Calculated properties

La₂YCl₃ [C2/m] / optPBE-vdW / calculated band-gap energy 0.00 eV
Cu₂AlGaSe₂Te₂ [C2] / HSEsol+SOC / calculated band-gap energy 1.36 eV
CsCaP [P4/nmm], under an applied pressure of 2 GPa / PBE0 / calculated band-gap energy 3.58 eV
ZnSe [P4₂/mnm] / HISS+SOC / calculated band-gap energy 2.83 eV; vs experiment: ZnSe (F-43m): band gap = 2.8 eV (bulk)